DFT results

* Al2O3 on Ga-terminated GaSb(001), mean line of the regular Sb atoms inside the GaSb in a stack: HSE06 ΔSCF (remark: one small model of the interface) Sb 3d core-level shift vs. SbH3 gas (solid BE from the GaSb VBM, gas BE from the vacuum level) -7.69 eV
* gaseous Zr(OMe)4⁻, doublet, anion of: tetramethoxozirconium: ωB97X-D3(BJ) (remark: the ion is at best metastable) charge on the Zr atom from Hirshfeld population analysis (HPA) 0.52 e, Hirshfeld charge on each methoxy ligand -0.38 e, spin population (Hirshfeld) of the zirconium atom 0.85, Hirshfeld spin population ρ_s of each OCH₃ ligand 0.04
* perovskite KTaO3, (001) film at -3% biaxial strain, space group P4mm, pseudocubic axes a ≤ b: r2SCAN+rVV10 (remark: not checked against measurements; functionals give different space groups) average Ta polar off-centering along a 0.000 angstrom, average polar shift of Ta in the b direction 0.000 angstrom, mean polar displacement Δ_Ta along c 0.189 angstrom
* clean Co(0001) surface, C atom (in CH3Ga; bonded to 3 H and Ga) of reacted GaMe3 (split into CH3Ga (on Co) and 2 × CH3 (on Co)), surface coverage 1.19 nm⁻²: r2SCAN ΔSCF on r2SCAN+rVV10 geometries (remark: not checked against measurements; other products may be lower; the hole is probably overscreened in this small cell) E_B(C 1s) + Φ(adsorbate-free surface) − E_B(C 1s, C bonded to 3 H and Ga in gas-phase GaMe3) -0.60 eV, final-state (screening) part of the C 1s shift (relative to C bonded to 3 H and Ga in gaseous GaMe3, after adding the adsorbate-free surface's work function) -2.14 eV
* loss of one H atom from adsorbed CH3CHCH2 to the surface, forming CH3CHCH* and H*, on Si-terminated NbSi2(10-12): r2SCAN+rVV10//rev-vdW-DF2 (remark: not checked against measurements) reaction energy with each species adsorbed separately -0.25 eV
* SiH2I2 adsorption on fluorinated β-Ga2O3(010) (2.9 F_t and 8.7 F_br per nm²), non-dissociative adsorption, θ = 0.73 nm⁻²: HSE06-D3//r2SCAN+rVV10 (remark: not checked against measurements; the surface is metastable, as it has a lower form; at best metastable, as a reacted form is lower in r2SCAN+rVV10) adsorbate binding energy E_b (more negative = stronger binding) -1.17 eV
* gaseous MoBr5, name: molybdenum pentabromide: r2SCAN-D4//ωB97X-D3(BJ) (remark: not checked against measurements; a ground state's spin is unsure) AIE 8.48 eV
* cleavage of the Si–N bond of the silicon nitride cluster model Si(NH2)3-NHSiH3 by HF in aqueous solution, 3 added explicit waters, c(etchant) = 1 mol/L, along the associative path: DLPNO-CCSD(T)/CBS//B3LYP-D4 plus ωB97M-V/SMD solvation (remark: this method missed its lab check; the change with temperature is unreliable; probably overstates the barrier, as another protonated group would leave first; ωB97M-V's Si-N barriers are far below those from measured etch rates) decadic logarithm of the Eyring–Polanyi rate per bond in s⁻¹ at 80 °C with etchant at 1 mol dm⁻³ 3.0
* zinc-blende GaAs (space group F-43m), vacancy of Ga next to interstitial H, charge -2, atom: Ga with 4 As at 2.41 to 2.49 Å, 3.9 Å from the defect: PBEsol ΔSCF on r2SCAN geometries (remark: such values missed their lab check, which had only other elements; one k-point can split like atoms by about 0.3 eV) Ga 2p XPS chemical shift relative to the defect-free host -0.58 eV
* bulk ZrF4 crystal (space group C2/c), etch reaction ZrF4(s) + 4 C2H6(g) → Zr(C2H5)4(g) + 4 HF(g): HSE06-D3(BJ)//r2SCAN+rVV10 (remark: only r2SCAN+rVV10 has a lab check's verdict) overall reaction energy per removed atom 12.13 eV
* single-layer MoS2 with an amorphous HfO2 overlayer, O atom (bonded to 1 H at 0.98 Å and 2 Hf at 2.11 to 2.12 Å; bonded to the added H; 6.4 Å into the amorphous HfO2 from the interface) at interstitial H (charge +1; 5.9 Å into the amorphous HfO2 from the interface) in a stack: HSE06 ΔSCF on HSE06+D3(BJ) geometries (remark: atoms' shifts narrowly missed their lab check; one small model of the interface) O 1s binding energy shift relative to the average inside the defect-free amorphous HfO2 1.68 eV
* gas-phase reaction Sn(NEtMe)4 → Sn(NHMe)(NEtMe)3 + C2H4: ωB97M-V//PBE0-D3(BJ) (remark: not checked against measurements) molar enthalpy of reaction, Δ_rH_m, at 298 K 83.0 kJ/mol, reaction free energy at 298 K and 1 bar 31 kJ/mol, reaction free energy at 500 K and 1 bar -5 kJ/mol, reaction free energy at 700 K and 1 bar -40 kJ/mol
* ZnO (space group P6_3mc), I_2 stacking fault on (0001), n-type, carrier concentration 2×10²⁰ cm⁻³: PBEsol on r2SCAN geometries (remark: not checked against measurements) fault energy per unit area 51.2 mJ/m²
* gaseous Rh(hfac)(C2H4)2, name: bis(ethylene)(hexafluoroacetylacetonato)rhodium: ωB97M-V//ωB97X-D3(BJ) (remark: not checked against measurements) vertical ionization potential 8.10 eV, AIE 7.79 eV, vertical first electron affinity 1.06 eV, adiabatic electron affinity 1.52 eV, anion VDE 1.88 eV
* gaseous SiMe(OEt), name: ethoxo(methyl)silicon: PBE0-D3(BJ)//ωB97X-D3(BJ) (remark: not checked against measurements) vertical ionization potential 8.13 eV, AIE 7.65 eV
* tetragonal (P42/nmc) Hf0.5Zr0.5O2 with Tm on 18.8% of the cation sites and compensating vacancies on 4.69% of the O sites, stress-free, one quasi-random Hf13Zr13Tm6O61 cell: r2SCAN+rVV10 (remark: nearer to cubic than to tetragonal) mean q_B(Tm) 2.22 e, mean q_B(Hf) 2.73 e, mean q_B(Zr) 2.70 e, mean q_B(O) -1.37 e